Computed values

We ran PBEsol on cubic Ti₂NiAg intermetallic (#225) and found that its ΔE_f is 0.0 eV atom⁻¹.